First-principles data

## CoIr6Ru (space group No. 123), under an applied pressure of 5 GPa
MACE-MPA-0 (machine-learned potential) results
average volume per atom: 14 A^3/atom

## BMn2 (space group No. 140), +3% uniaxial strain parallel to [100]
LDA results
average DOS within approximately ±0.2 eV of the Fermi level: 0.803 states/eV per atom

## O3TiZn (space group No. 148), R-3 ordered phase, 38% dissimilar pairs
HSE06 results
relative energy taking the R-3 atomic ordering with 25% unlike-species pairs as zero: 31.38 meV per atom

## Ba2PdS (space group No. 166)
HSE06 results
ρ: 5.056 g cm⁻³
mean nearest-neighbor separation: 3.221 angstrom
lattice parameter along the a axis: 4.544 angstrom
lattice constant c: 22.77 angstrom
⟨d⟩ from the S site to its 6 NNs: 3.204 angstrom

## Al2Au2Li2Sr (space group No. 166)
HSE06 results
average volume per atom: 21 A^3/atom

## CoIrZn2 (space group No. 123)
r2SCAN+SOC results
net magnetization: 0.4 μB/atom

## SrPbW2S8 (space group I-4)
PBEsol results
calculated direct band gap: 1.135 eV

## FeMnCo2Pd8 (space group P-31m)
MACE-MPA-0 (machine-learned potential) results
average volume per atom: 15 A^3/atom

## AgGe2Te3 (space group C2/c), -1% biaxial strain in the (010) plane
r2SCAN results
distance from germanium to the furthest atom in its first coordination sphere: 3.023 angstrom
perpendicular strain ε_⊥ along the (010) normal: 0.955 %

## BBi2Ni6 (space group No. 225)
rev-vdW-DF2 results
average volume per atom: 13 A^3/atom

## Co5Ni3Pt2 (space group No. 156)
PET-OMat-S (machine-learned potential) results
formation energy: 0.0 eV atom⁻¹

## Pt2YZn3 (space group No. 191)
PBEsol+SOC results
remark: doubtful
average DOS within approximately ±0.2 eV of the Fermi level: 0.453 states/eV per atom

## CrGeMnV (space group No. 216), -3.6% uniaxial strain parallel to [110]
LDA results
net magnetization: 0.0 μB/atom

## Cl5Cs2Tl (space group No. 107)
PBEsol results
median photon energy of the optical transitions: 8.418 eV

## Hg3Pb2S6Sn (space group No. 156)
PBEsol results
formation energy: -0.3 eV atom⁻¹

## Eu2O2Se (space group No. 164)
PBEsol+SOC results
net magnetization: 2.4 μB/atom

## C10H8Cl2F2N2Pt (space group No. 2), under an applied pressure of 0.5 GPa
HISS results
remark: doubtful
hole eff. mass (directional harmonic avg.): 8.458 mₑ

## AuO2Sc (space group No. 166), cell parameters taken from AgScO2
r2SCAN results
bulk modulus K: 147 GPa

## Ga2SSe (space group No. 160), under biaxial strain of -1% in the (0001) plane
rev-vdW-DF2 results
softest optical mode frequency at q = 0 (negative if unstable): 63.06 cm-1

## LaYAl2O6 (space group Imm2), +1.6% uniaxial strain along [100], other dimensions held
PET-OMat-S (machine-learned potential) results
strain energy: 2.887 meV per atom
tension-positive uniaxial stress: 5.270 GPa

## AlPd7 (space group No. 139)
SevenNet-l3i5 (machine-learned potential) results
formation energy: -0.3 eV atom⁻¹

## Rb3TaTe4 (space group No. 217), under biaxial strain of +3.6% in the (001) plane, other dimensions fixed
HSE06 results
mean nearest-neighbor separation: 3.035 angstrom
distance from tellurium to the closest atom in its first coordination shell: 2.619 angstrom
distance from tellurium to the furthest atom in its first coordination sphere: 2.619 angstrom

## LiSb3O4Br2 (space group Amm2), +2% biaxial strain in the (100) plane
r2SCAN results
hole eff. mass (directional harmonic avg.): 1.027 mₑ
strain energy: 5.320 meV per atom
⟨σ_∥⟩ (tension positive): 2.287 GPa

## Ba2BrKO6 (space group No. 148)
revTPSS results
remark: doubtful
hole eff. mass (directional harmonic avg.): 4.223 mₑ